Q: What does ωB97X-D3(BJ) give for gaseous SiH2(NCMe) (name: (acetonitrile)dihydridosilicon)?
A: The ZPE is 1.701 eV.

Q: What does ωB97X-D3(BJ) give for gaseous MnMe⁺ (sextet, cation of: methylmanganese)?
A: The ZPE is 0.944 eV, the lowest normal-mode frequency (harmonic) is 524 cm^-1 and the highest harmonic frequency is 3166 cm^-1.